Computed values

compound, space group, case, method, calculated bandgap [eV]
AuSnAs, P3m1, "(11-20) surface, 7.8 Å film", optB88-vdW, 0.0
orthorhombic hafnium germanate, P2₁2₁2, -, DFT (LDA), 3.2